Computed values

Within LAK on r²SCAN geometries, an O atom (bonded to 1 In and 2 Ga; 3.01 Å from the defect) at an O vacancy (charge 0; the missing O was bonded to 1 In and 2 Ga; nearest metals Ga at 1.5 Å, Ga at 1.7 Å, In at 2.3 Å, In at 3.5 Å and In at 3.6 Å) in amorphous In-Ga-O with In:Ga = 1:1 (remark: such values missed their lab check; a learned potential made the glass) is found to have a quadrupole coupling C_Q of ¹⁷O of 5.46 MHz. Within r²SCAN with semicore states, an O atom (bonded to 1 In and 2 Ga at 1.85 to 2.07 Å) in amorphous In-Ga-O with In:Ga = 1:5 (defect-free, quenched sample 7) (remark: such values missed their lab check; a learned potential made the glass) is found to have a quadrupole coupling C_Q of ¹⁷O of 6.35 MHz. Within HSE06 on r²SCAN geometries, an O atom (bonded to 2 In and 1 Zn; 3.38 Å from the defect) at interstitial H (charge -1; as a hydroxyl; nearest metals Ga at 2.6 Å, In at 2.7 Å, In at 2.7 Å, Zn at 2.8 Å and Zn at 2.8 Å) in amorphous mixed oxide of indium, gallium and zinc in the atomic proportions 3:1:2 (remark: such values missed their lab check; a learned potential made the glass; metals trap two of the electrons, and in HSE06 such forms are almost never as stable as charge +1; includes a lasting rearrangement of the glass) is found to have a quadrupole coupling C_Q of ¹⁷O of 5.13 MHz. Within r2SCAN meta-GGA, an O atom (bonded to 3 In; 3.24 Å from the defect) at interstitial H (charge -1; as a hydroxyl; nearest metals Ga at 2.6 Å, Ga at 2.6 Å, In at 2.6 Å, Ga at 2.6 Å and In at 2.7 Å) in amorphous mixed oxide of indium, gallium and zinc in the atomic proportions 3:2:1 (remark: such values missed their lab check; a learned potential made the glass; it may ionize in a larger cell; metals trap two of the electrons, and in HSE06 such forms are almost never as stable as charge +1) is found to have a quadrupole coupling C_Q of ¹⁷O of 4.27 MHz and a field-gradient asymmetry η of 0.62. An O atom (bonded to 3 Ga at 1.85 to 1.90 Å) in amorphous Ga-Zn-O with Ga:Zn = 5:1 (defect-free, quenched sample 5) was studied in r²SCAN with semicore states (remark: such values missed their lab check; a learned potential made the glass), where its quadrupole coupling C_Q of ¹⁷O equals 4.49 MHz. An O atom (bonded to 2 Ga and 1 Zn; 2.81 Å from the defect) at an O vacancy (charge +2; the missing O was bonded to 1 Ga and 3 Zn; nearest metals Zn at 2.5 Å, Zn at 2.7 Å, Zn at 2.8 Å, Zn at 2.9 Å and Ga at 3.0 Å) in amorphous Ga-Zn oxide (Ga:Zn = 1:2) was studied in LAK on r²SCAN geometries (remark: such values missed their lab check; a learned potential made the glass; includes a lasting rearrangement of the glass; the sign means little, as η is near 1), where its quadrupole coupling C_Q of ¹⁷O equals -4.30 MHz. An O atom (bonded to 2 In and 1 Ga; 3.36 Å from the defect) at an O vacancy (charge +2; the missing O was bonded to 2 Ga; nearest metals Ga at 2.2 Å, Ga at 2.7 Å, Ga at 2.9 Å, In at 3.4 Å and In at 3.5 Å) in amorphous In-Ga-O with In:Ga = 1:2 was studied in r2SCAN meta-GGA (remark: such values missed their lab check; a learned potential made the glass), where its quadrupole coupling C_Q of ¹⁷O equals 5.27 MHz and its field-gradient asymmetry η equals 0.36. Within LAK on r²SCAN geometries, an O atom (bonded to 1 In, 1 Ga and 2 Zn; 2.85 Å from the defect) at an O vacancy with one H 2.6 Å away (charge -1; as H on metal; the missing O was bonded to 2 In and 2 Zn; the metals nearest to the vacant site are Zn at 1.6 Å, In at 1.9 Å, In at 2.1 Å, Zn at 2.5 Å and Zn at 3.5 Å) in amorphous mixed oxide of indium, gallium and zinc in the atomic proportions 2:1:1 (remark: such values missed their lab check; a learned potential made the glass; metals trap two of the electrons, and in HSE06 such forms are almost never as stable as charge +1) is found to have a quadrupole coupling C_Q of ¹⁷O of 2.77 MHz. An O atom (bonded to 1 Ga and 2 Zn; 3.40 Å from the defect) at an O vacancy (charge 0; the missing O was bonded to 2 Ga and 1 Zn; nearest metals Ga at 1.5 Å, Ga at 1.6 Å, Zn at 2.3 Å, Zn at 3.3 Å and Ga at 3.6 Å) in amorphous Ga-Zn-O with Ga:Zn = 1:1 was studied in HSE06 on r²SCAN geometries (remark: such values missed their lab check; a learned potential made the glass; the sign means little, as η is near 1), where its quadrupole coupling C_Q of ¹⁷O equals 4.62 MHz. Within HSE06 on r²SCAN geometries, an O atom (bonded to 3 Zn; 3.39 Å from the defect) at an O vacancy holding one H (charge +1; as H on metal; the missing O was bonded to 2 Ga and 1 Zn; nearest metals Ga at 1.8 Å, Ga at 1.8 Å, Zn at 2.6 Å, Zn at 3.2 Å and Ga at 3.4 Å) in amorphous mixed oxide of indium, gallium and zinc in the atomic proportions 1:3:6 (remark: such values missed their lab check; a learned potential made the glass) is found to have a quadrupole coupling C_Q of ¹⁷O of 4.17 MHz. An O atom (bonded to 1 In, 2 Ga and 1 Zn; 3.79 Å from the defect) at interstitial H (charge -1; as H on metal; nearest metals In at 1.7 Å, In at 3.0 Å, Ga at 3.1 Å, Ga at 3.3 Å and Ga at 3.6 Å) in amorphous In-Ga-Zn oxide (In:Ga:Zn = 2:3:1) was studied in LAK on r²SCAN geometries (remark: such values missed their lab check; a learned potential made the glass; usually not the lowest form at this charge), where its quadrupole coupling C_Q of ¹⁷O equals 2.84 MHz. An O atom (bonded to 2 In and 1 Zn at 1.93 to 2.22 Å) in amorphous In-Zn oxide (In:Zn = 1:2) (defect-free, quenched sample 5) was studied in r²SCAN with semicore states (remark: such values missed their lab check; a learned potential made the glass), where its quadrupole coupling C_Q of ¹⁷O equals 5.54 MHz. An O atom (neighbours In at 2.10 Å (which has 5 O), In at 2.11 Å (6 O), In at 2.14 Å (5 O), In at 2.34 Å (6 O); 2.11 Å from the defect) at an O vacancy (charge +2; the missing O was bonded to 4 In; nearest metals In at 2.1 Å, In at 2.4 Å, In at 2.6 Å, In at 3.1 Å and In at 3.1 Å) in amorphous In-Zn-O with In:Zn = 5:1 was studied in HSE06 on r²SCAN geometries (remark: such values missed their lab check; a learned potential made the glass; the sign means little, as η is near 1), where its quadrupole coupling C_Q of ¹⁷O equals 2.70 MHz and its field-gradient asymmetry η equals 0.92. Within r2SCAN meta-GGA, an O atom (bonded to 2 In and 2 Ga; 2.81 Å from the defect) at an O vacancy holding one H (charge -1; as H on metal; the missing O was bonded to 2 In and 2 Ga; nearest metals In at 1.6 Å, In at 2.0 Å, Ga at 2.2 Å, Ga at 3.0 Å and Ga at 3.3 Å) in amorphous In-Ga-O with In:Ga = 2:1 (remark: such values missed their lab check; a learned potential made the glass; it may ionize in a larger cell; metals trap two of the electrons, and in HSE06 such forms are almost never as stable as charge +1; includes a lasting rearrangement of the glass) is found to have a quadrupole coupling C_Q of ¹⁷O of 2.07 MHz and a field-gradient asymmetry η of 0.83. An O atom (bonded to 2 In and 2 Zn; 3.45 Å from the defect) at an O vacancy with one H 2.0 Å away (charge -1; as H on metal; the missing O was bonded to 1 In, 1 Ga and 1 Zn; the metals nearest to the vacant site are Zn at 1.6 Å, Ga at 1.7 Å, In at 2.3 Å, Zn at 3.4 Å and In at 3.4 Å) in amorphous mixed oxide of indium, gallium and zinc in the atomic proportions 5:1:6 was studied in LAK on r²SCAN geometries (remark: such values missed their lab check; a learned potential made the glass; it may ionize in a larger cell; metals trap two of the electrons, and in HSE06 such forms are almost never as stable as charge +1), where its quadrupole coupling C_Q of ¹⁷O equals 2.32 MHz. Within HSE06 on r²SCAN geometries, an O atom (bonded to 2 Ga and 1 Zn; 3.92 Å from the defect) at an O vacancy holding two H (charge 0; as two H on metals; the missing O was bonded to 3 Ga; nearest metals Ga at 1.8 Å, Ga at 2.1 Å, Ga at 2.2 Å, Zn at 3.4 Å and Ga at 3.5 Å) in amorphous Ga-Zn-O with Ga:Zn = 2:1 (remark: such values missed their lab check; a learned potential made the glass) is found to have a quadrupole coupling C_Q of ¹⁷O of 4.41 MHz. An O atom (bonded to 4 In; 3.26 Å from the defect) at an O vacancy holding two H (charge +2; as one H on metal and a hydroxyl; the missing O was bonded to 4 In; nearest metals In at 2.2 Å, In at 2.2 Å, In at 2.2 Å, In at 2.7 Å and In at 3.8 Å) in amorphous In-Ga-O with In:Ga = 3:1 was studied in r2SCAN meta-GGA (remark: such values missed their lab check; a learned potential made the glass; the sign means little, as η is near 1), where its quadrupole coupling C_Q of ¹⁷O equals 3.16 MHz and its field-gradient asymmetry η equals 0.91. Within LAK on r²SCAN geometries, an O atom (bonded to 2 In and 1 Ga at 1.84 to 2.12 Å) in amorphous mixed oxide of indium, gallium and zinc in the atomic proportions 10:1:1 (defect-free, quenched sample 5) (remark: such values missed their lab check; a learned potential made the glass) is found to have a quadrupole coupling C_Q of ¹⁷O of 4.90 MHz. An O atom (bonded to 4 Zn; 3.76 Å from the defect) at interstitial H (charge +1; as a hydroxyl; nearest metals Zn at 2.3 Å, Zn at 2.4 Å, Zn at 2.6 Å, Zn at 2.7 Å and Zn at 2.8 Å) in amorphous In-Zn-O with In:Zn = 1:5 was studied in HSE06 on r²SCAN geometries (remark: such values missed their lab check; a learned potential made the glass; includes a lasting rearrangement of the glass), where its quadrupole coupling C_Q of ¹⁷O equals -2.17 MHz. Within LAK on r²SCAN geometries, an O atom (bonded to 1 In and 3 Zn; 3.67 Å from the defect) at interstitial H (charge -1; as H on metal; nearest metals In at 1.8 Å, Ga at 1.9 Å, Zn at 2.5 Å, Zn at 3.2 Å and In at 3.3 Å) in amorphous mixed oxide of indium, gallium and zinc in the atomic proportions 2:1:3 (remark: such values missed their lab check; a learned potential made the glass; usually not the lowest form at this charge; includes a lasting rearrangement of the glass; the sign means little, as η is near 1) is found to have a quadrupole coupling C_Q of ¹⁷O of -2.19 MHz. An O atom (bonded to 1 In and 2 Ga; 3.83 Å from the defect) at an O vacancy holding two H (charge +2; as one H on metal and a hydroxyl; the missing O was bonded to 2 Ga and 1 Zn; nearest metals Ga at 1.6 Å, Zn at 2.7 Å, Ga at 2.8 Å, Ga at 2.8 Å and Ga at 3.1 Å) in amorphous mixed oxide of indium, gallium and zinc in the atomic proportions 1:2:1 was studied in LAK on r²SCAN geometries (remark: such values missed their lab check; a learned potential made the glass; the sign means little, as η is near 1), where its quadrupole coupling C_Q of ¹⁷O equals -4.10 MHz. Within LAK on r²SCAN geometries, an O atom (bonded to 2 In and 1 Ga; 2.96 Å from the defect) at an O vacancy with one H 4.2 Å away (charge -1; as H on metal; the missing O was bonded to 2 In, 1 Ga and 1 Zn; the metals nearest to the vacant site are In at 1.6 Å, In at 2.0 Å, Zn at 2.2 Å, Ga at 3.3 Å and Ga at 3.4 Å) in amorphous InGaZnO4 (remark: such values missed their lab check; a learned potential made the glass; metals trap two of the electrons, and in HSE06 such forms are almost never as stable as charge +1) is found to have a quadrupole coupling C_Q of ¹⁷O of 5.66 MHz. Within LAK on r²SCAN geometries, an O atom (bonded to 3 In and 1 Zn at 1.88 to 2.36 Å) in amorphous In-Zn-O with In:Zn = 1:3 (defect-free, quenched sample 6) (remark: such values missed their lab check; a learned potential made the glass) is found to have a quadrupole coupling C_Q of ¹⁷O of 2.93 MHz. Within LAK on r²SCAN geometries, an O atom (bonded to 2 In and 2 Ga at 1.87 to 2.50 Å) in amorphous mixed oxide of indium, gallium and zinc in the atomic proportions 1:4:1 (defect-free, quenched sample 8) (remark: such values missed their lab check; a learned potential made the glass) is found to have a quadrupole coupling C_Q of ¹⁷O of 3.76 MHz.